{"formula": "α-quartz SiO2", "sg": "P3221", "case": "vanadium (V, which isn't a vacancy) on Si's site, charge -1, spin 1, about C2 symmetry, nucleus: Si with 4 O at 1.58 to 1.63 Å, 3.16 Å from the atom with the most spin, mean of 2 alike, the higher in isotropic coupling's size of 2 such", "xc": "DD-PBE0 on HSE06 geometries", "net unpaired spin inside the atomic Voronoi polyhedron [electrons]": 0.004}
{"formula": "wurtzite ZnO", "sg": "P63mc", "case": "complex formed by a Cu-on-Zn substitution and a Zn vacancy (Cu_Zn–V_Zn), charge -2, spin 1/2, about Cs symmetry, nucleus: O with 1 Cu at 1.92 Å and 3 Zn at 1.94 to 1.98 Å, 1.92 Å from the atom with the most spin", "xc": "hybrid DFT (HSE06)", "¹⁷O isotropic hyperfine coupling constant [MHz]": -12.1, "anisotropic part b of the ¹⁷O hyperfine interaction (A∥ = a_iso + 2b) [MHz]": -7.25, "¹⁷O C_Q [MHz]": -0.37, "quadrupolar asymmetry parameter η_Q": 0.52, "net unpaired spin inside the atomic Voronoi polyhedron [electrons]": 0.037, "s contribution to the site's PAW-sphere spin magnetisation [electrons]": 0.002}
{"formula": "dissociation of an adsorbed C6 chain into CCCCC* and C* on the Ru(0001) surface", "case": "chain-C6: a chain of bare carbon atoms", "xc": "harmonic transition-state theory on r2SCAN+rVV10//rev-vdW-DF2", "remark": "the same calculation in rev-vdW-DF2 missed its lab check on barriers", "log10 of the forward rate coefficient in s⁻¹ at 200 °C": 0.6, "log10 of the forward rate coefficient in s⁻¹ at 300 °C": 2.7, "log10 of the forward rate coefficient in s⁻¹ at 400 °C": 4.1, "log₁₀(k_−1/s⁻¹), reverse step, per site with θ = 1 for each reacting adsorbate, T = 300 °C": -2.2}
{"formula": "reaction Ir(acac)3* → Ir(CH3C(O)CC(CH3)O)(acac)2* + H* on Ir(111) precovered with 23.6 B per nm²", "case": "1.61 nm² cell, acac: acetylacetonate", "xc": "optB88-vdW//rev-vdW-DF2", "remark": "the same calculation in rev-vdW-DF2 missed its lab check on clean surfaces' barriers; the surface itself rearranges; the layer rearranges into a higher form than its reference, and a lower one may exist; the search may have missed a lower arrangement of the layer", "reverse barrier referenced to the products adsorbed separately [eV]": 4.77}
{"formula": "polar orthorhombic (Pca21) Hf0.5Zr0.5O2 with Al on 12.5% of the cation sites and Ta on 12.5% of the cation sites", "case": "stress-free, one quasi-random Hf12Zr12Al4Ta4O64 cell, single domain, axis 1 the long one and 3 along the polarization as counted from fluorite", "xc": "DFT (PBEsol)", "remark": "not checked against measurements; functionals disagree widely", "piezoelectric coefficient e33 [C m⁻²]": -2.22}
{"formula": "InGaZnO4 (amorphous, low density, 5.24 g/cm³)", "case": "O atom (bonded to 1 In and 2 Zn; to 1 In, 2 Ga and 1 Zn without the defect; 2.81 Å from the defect) at an O vacancy (charge 0; the missing O was bonded to 2 In and 2 Zn; nearest metals In at 2.1 Å, In at 2.1 Å, Zn at 2.5 Å, Zn at 2.6 Å and Ga at 3.7 Å)", "xc": "DFT (r2SCAN)", "remark": "such values missed their lab check; a learned potential made the glass; includes a lasting rearrangement of the glass", "¹⁷O quadrupolar coupling constant C_Q [MHz]": 4.29, "η_Q": 0.33}
{"formula": "the Ir2Si-terminated MnP-type IrSi(101) / 7.3 F atoms per nm² / Ir2Si-terminated MnP-type IrSi(101) junction", "case": "listed from the bottom up, close-packed rows parallel, the two leads twinned", "xc": "LAK + Landauer transport", "remark": "the same calculation in r2SCAN missed its lab check on sharp joins of pure metals; an idealized interface; may not be converged; a lower structure may exist", "RA product [fΩ m²]": 9.66, "average reflection probability R [%]": 69.5, "Landauer conductance per unit area [×10¹⁵ S/m²]": 0.07193}
{"formula": "gaseous GaMeF2", "case": "name: difluoro(methyl)gallium", "xc": "PBE0-D3(BJ)//ωB97X-D3(BJ)", "vertical ionization potential [eV]": 11.98}
{"formula": "a free-standing (100) film of 8 cation layers cut from cubic (Fm-3m) HfO2", "case": "bare, held to its symmetry", "xc": "r2SCAN+rVV10", "remark": "not checked against measurements; keeps its phase only while its symmetry is held; the k-mesh can miss a band edge", "two-surface average ionization energy (IE) [eV]": 6.88, "EA (average of both surfaces) [eV]": 4.34, "calculated energy gap (counting any surface states) [eV]": 2.54}
{"formula": "gas-phase dissociative ionization e⁻ + MeSO3H → SO2(OH) + CH3⁺ + 2 e⁻", "case": "parent molecule: methanesulfonic acid", "xc": "B2GP-PLYP-D3(BJ)//ωB97X-D3(BJ)", "remark": "not checked against measurements", "thermochemical threshold E_th(0 K) [eV]": 12.97}
{"formula": "Ni(111) with adsorbed CH3C(C)CH3", "xc": "rev-vdW-DF2", "Bader charge on the adsorbate (net) [e]": -0.34, "work function change upon adsorption at one adsorbate per 0.85 nm² [eV]": -0.80, "top harmonic vibrational frequency of the adsorbed species [cm⁻¹]": 2994}
{"formula": "gaseous CrO3⁺", "case": "doublet, cation of: chromium trioxide", "xc": "ωB97X-D3(BJ)", "harmonic vibrational frequency of mode 1 of 6 (ascending order) [cm⁻¹]": 251, "harmonic vibrational frequency of mode 2 of 6 (ascending order) [cm⁻¹]": 253, "harmonic vibrational frequency of mode 3 of 6 (ascending order) [cm⁻¹]": 418, "harmonic vibrational frequency of mode 4 of 6 (ascending order) [cm⁻¹]": 765, "harmonic vibrational frequency of mode 5 of 6 (ascending order) [cm⁻¹]": 1039, "harmonic vibrational frequency of mode 6 of 6 (ascending order) [cm⁻¹]": 1109}
{"formula": "β-ZrF4(100) surface", "case": "reaction Zr* + 4 F* + 2 HI(g) → Zr vacancy + ZrF2I2(g) + 2 HF(g) at a top Zr atom (originally bonded to 6 F), surface area of 1.54 nm² per cell", "xc": "RPBE//r2SCAN+rVV10", "remark": "r2SCAN+rVV10 missed its lab check on which materials etch", "total reaction energy per atom removed [eV]": 1.37}
{"formula": "otherwise H-saturated Ge(001)-2×1 with in-plane strain ε∥ = −3.0%", "case": "reaction Cl* + H* → HCl(g) (recombinative desorption) at neighbouring atoms of two dimers in one row (Ge-Cl and Ge-H), A = 2.41 nm² per surface cell", "xc": "RPBE//r2SCAN+rVV10", "remark": "r2SCAN+rVV10 missed its lab check on barriers; a lower path may exist; the saddle may be that of another motion", "activation energy [eV]": 1.64, "backward barrier from the adsorbed products [eV]": 0.01, "overall energy barrier including desorption (largest rise from any state to a later one) [eV]": 1.64}
{"formula": "bare NiAl(110)", "case": "etch step HF(g) → F (on 1 Al) + H (on 1 Al and 2 Ni) (HF breaking its H-F bond), 0.92 nm² cell", "xc": "transition-state theory on RPBE//r2SCAN+rVV10", "remark": "not checked against measurements", "log10(rate/s⁻¹) per free site, from the gas at 1 Torr and 600 °C": 2.6}
{"formula": "ring-closed C(CH2CH3)(SiI3)CHCHCHCH adsorbed on the silicon-terminated (111) face of NiSi2", "xc": "optB88-vdW//rev-vdW-DF2", "remark": "the same calculation in rev-vdW-DF2 missed its lab check", "E_ads (negative if bound) [eV]": -1.23, "formation energy referenced to gas-phase CH4, SiH4, HI and H2 [eV]": 3.66}
{"formula": "amorphous InGaZnO_x (In/Ga/Zn molar ratio 4/1/1)", "case": "O atom (bonded to 3 In and 1 Ga; 2.94 Å from the defect) at an O vacancy (charge 0; the missing O was bonded to 3 In and 1 Zn; nearest metals In at 1.7 Å, In at 2.1 Å, Zn at 2.3 Å, In at 2.4 Å and Zn at 3.3 Å)", "xc": "DFT (r2SCAN)", "remark": "not checked against measurements; a learned potential made the glass; it may ionize in a larger cell; with the core hole its sign may differ", "initial-state ΔBE(O 1s) vs. the O mean in the defect-free film [eV]": 0.22, "initial-state chemical shift of the O 1s XPS binding energy from the same atom's defect-free value [eV]": 0.07}
{"formula": "amorphous Al2O3 with 7.2 OH per 100 Å² of surface", "case": "reaction O-H* + AlMe2(OiPr) → O-AlMe2* + iPrOH (AlMe2(OiPr) = isopropoxodimethylaluminium) at a full inhibitor layer of bis(dimethylamino)dimethylsilane (bound by SiMe2(NMe2)2 + H* → SiC4H12N* + C2H7N; 1.8 per nm²), less one molecule per cell,, A = 1.11 nm² per cell", "xc": "optB88-vdW//r2SCAN+rVV10", "remark": "not checked against measurements; one patch of a glass that a learned potential made; the slab has a lower form", "transition-state level, with the zero of energy at the separated reactants [eV]": -1.70, "activation energy from the adsorbed state [eV]": 0.83, "ΔE_TS = E_TS(with inhibitor) − E_TS(without inhibitor), best site on each surface [eV]": 0.71, "energy of the adsorbed products relative to the separated reactants [eV]": -2.14, "net reaction energy with reactants and products at infinite separation [eV]": -1.05}
{"formula": "TiN", "sg": "Fm-3m", "case": "sheared along [1-10] on (110) with all other stress components relaxed to a constant 2 GPa hydrostatic tension, stress and strain in excess of their hydrostatic values", "xc": "DFT (r2SCAN)", "true shear stress at a shear strain of 1.4% [GPa]": 3.36, "true shear stress at a shear strain of 3.5% [GPa]": 8.15, "true shear stress at a shear strain of 7% [GPa]": 15.5, "true shear stress at a shear strain of 10.5% [GPa]": 22.1}
{"formula": "free-standing Hf0.5Zr0.5O2 slab (parent phase: non-polar orthorhombic Pbcn, orientation: (100), cation layers: 4)", "case": "Miller indices referred to a 4.9 × 5.7 × 5.2 Å cell, alternating Hf and Zr planes, clean surface", "xc": "HSE06 on r2SCAN+rVV10 geometries", "remark": "not checked against measurements; the k-mesh can miss a band edge", "EA (bulk band edge, mean of both faces) [eV]": 2.43}
{"formula": "shorted MFM stack of CoAl(110)/o-Hf0.5Zr0.5O2(001) (Pca21)/CoAl(110)", "case": "8 cation planes thick, ordered alloy, CsCl-type CoAl strained to fit the film, abrupt single-domain model, polarization counted from cubic fluorite, planes counted from the interface that the polarization points away from", "xc": "r2SCAN+rVV10", "remark": "not checked against measurements; the electrode is strained by up to 6.9%", "Bader charge averaged over the cations in cation plane 1 [e]": 2.54, "Bader charge averaged over the cations in cation plane 2 [e]": 2.67, "Bader charge averaged over the cations in cation plane 3 [e]": 2.67, "Bader charge averaged over the cations in cation plane 4 [e]": 2.67, "Bader charge averaged over the cations in cation plane 5 [e]": 2.67, "Bader charge averaged over the cations in cation plane 6 [e]": 2.67}
{"formula": "pristine tungsten (110) substrate", "case": "N atom (bonded to 3 Si, and to W of the surface) of intact adsorbed trisilylamine, at a coverage of 0.88/nm²", "xc": "r2SCAN on r2SCAN+rVV10 geometries", "remark": "partly dissociated, with a bond stretched by over 18%; at best metastable, as a reacted form is lower", "Bader charge on N in the ground state [e]": -2.20, "final-state Bader charge of N, including the core-hole charge [e]": -1.73, "adsorbate's uptake of Bader electrons in response to core ionisation (overstates the charge transfer)": 0.92}
{"formula": "gas-phase reaction Hf(CH3O)(MeCp)2(CH3) + HOSiH2OSiH2OH → Hf(OSiH2OSiH2OH)(MeCp)2(CH3) + CH3OH", "case": "second reactant: a molecular model of a pair of neighbouring silanols; surface modeled: silica", "xc": "PBE0-D3(BJ)//ωB97X-D3(BJ)", "remark": "not checked against measurements; a proton relay through the neighboring OH wasn't searched, and can be far lower", "enthalpy barrier at 298 K with respect to the free reactants on the singlet potential energy surface [kJ mol⁻¹]": -30.2}
{"formula": "amorphous indium zinc oxide with an atomic In:Zn ratio of 5:1", "case": "In atom (bonded to 6 O; 2.55 Å from the defect) at interstitial H (charge -1; as a hydroxyl; nearest metals Zn at 2.1 Å, In at 2.5 Å, In at 2.5 Å, In at 2.6 Å and In at 3.2 Å)", "xc": "DFT (r2SCAN)", "remark": "such values missed their lab check, which had only other elements; a learned potential made the glass; it may ionize in a larger cell; metals trap two of the electrons, and in HSE06 such forms are almost never as stable as charge +1", "¹¹⁵In NMR quadrupolar coupling parameter C_Q [MHz]": 317, "η_Q": 0.34}
{"formula": "H–Si(110) (one Si–H bond per top-layer atom)", "case": "C atom (in C5H9O2; bonded to H, O and 2 C) of reacted acetylacetone (enol) (turned into C5H9O2 (with H from the slab, on Si)), at a coverage of 0.80/nm²", "xc": "r2SCAN on r2SCAN+rVV10 geometries", "remark": "other products may be lower", "Bader charge on C in the ground state [e]": 0.49, "final-state Bader charge of C, including the core-hole charge [e]": -0.62, "adsorbate's uptake of Bader electrons in response to core ionisation (overstates the charge transfer)": 0.17}
{"formula": "HfO2/SiO2 on Si0.75Ge0.25(001) strained to Si", "case": "Si atom (bonded to 1 O at 1.69 Å and 2 Ge at 2.46 to 2.47 Å; 0.0 Å from the defect's centre; at the Si0.75Ge0.25/SiO2 interface at the channel's lower face) at a Si dangling bond (backed by two Ge and one O) (charge -1; at the Si0.75Ge0.25/SiO2 interface at the channel's lower face) in a stack", "xc": "r2SCAN ΔSCF on HSE06 geometries", "remark": "atoms' shifts narrowly missed their lab check; one small model of the interface; the alloy is an ordered stand-in; the frozen core made Si's shifts 12% too large in test molecules", "Si 2p core-level shift relative to the same atom in the defect-free structure [eV]": -1.46}
{"formula": "Al", "sg": "Fm-3m", "case": "Co on Al's site at the top of the slip by 1/6[11-2] on (111)", "xc": "RPBE on r2SCAN geometries", "remark": "not checked against measurements", "segregation energy at the site closest to the fault plane (negative = bound) [eV]": 0.039, "E_seg at the most stable site near the fault, negative for binding [eV]": -0.044}
{"formula": "a Si dangling bond (backed by three O) near the interface of SiO2 on the polar faces of 4H-SiC", "case": "4.6 Å into the amorphous SiO2 from interface 1, the Si face, (0001), of 4H-SiC against SiO2, total charge 0, reaction: Si• + HF → Si-F + H", "xc": "hybrid DFT (HSE06)", "remark": "one path at one site in one model; the released atom ends up bonded, not free; an end point may not be fully relaxed; more than one step, with one saddle converged; not checked against measurements", "E_a,rev [eV]": 4.05}
{"formula": "gas-phase ion-pair formation e⁻ + SnMeI2 → SnI2⁻ + CH3⁺ + e⁻", "xc": "B2GP-PLYP-D3(BJ)//ωB97X-D3(BJ)", "remark": "not checked against measurements", "thermochemical threshold E_th(0 K) [eV]": 8.93}
{"formula": "loss of one H atom from adsorbed SiH2I to the surface, forming SiHI* and H*, on Si-terminated TaSi2(10-12)", "xc": "harmonic transition-state theory on RPBE//rev-vdW-DF2", "log10 of the forward rate coefficient in s⁻¹ at 200 °C": 11.1, "log10 of the forward rate coefficient in s⁻¹ at 300 °C": 11.5, "log10 of the forward rate coefficient in s⁻¹ at 400 °C": 11.8, "log₁₀(k_−1/s⁻¹), reverse step, per site with θ = 1 for each reacting adsorbate, T = 300 °C": 8.6}
{"formula": "Si32C16O48H32 model of organosilicate glass (SiCOH) in which one bridge in four is CH2", "case": "one NH3 molecule, in the limiting constriction of one cell, whose centre lies 0.84 Å from the nearest atom of the undistorted network, shortest contact 1.97 Å for H···H", "xc": "transition-state theory on r2SCAN+rVV10", "remark": "not checked against measurements; the glass is a bond-switching model; what the saddle joins is unconfirmed; a lower path may be missing; the top is approximate, as no saddle converged; uncertain by an order of magnitude or more; a real film may be far more permeable", "decadic logarithm of the gas permeability coefficient in mol·m⁻¹·s⁻¹·Pa⁻¹ for that cell at infinite dilution and 200 °C": -23.8, "decadic logarithm of the gas permeability coefficient in mol·m⁻¹·s⁻¹·Pa⁻¹ for that cell at infinite dilution and 400 °C": -21.2}
{"formula": "YNi12B6", "sg": "R-3m", "case": "DFT-r2SCAN optimised crystal structure", "xc": "PBEsol + Boltzmann transport with a constant relaxation time", "remark": "the same calculation in r2SCAN missed its lab check on Hall coefficients for a constant mean free path", "normal Hall coefficient at 295 K (low field along a, negative for n-type conduction) [×10⁻¹⁰ m³/C]": -0.869, "normal Hall coefficient at 295 K in a weak magnetic field parallel to c (negative for n-type conduction) [×10⁻¹⁰ m³/C]": 1.54, "ordinary ⟨R_H⟩ (295 K, B → 0, orientation average) [×10⁻¹⁰ m³/C]": -0.067}